formula; symmetry; functional; total energy per atom referenced to the wurtzite (B4) structure [meV/atom]
GaN; P42/mnm; PET-OMat-S (machine-learned potential); 48.88
rocksalt AlN; -; N12; 106.5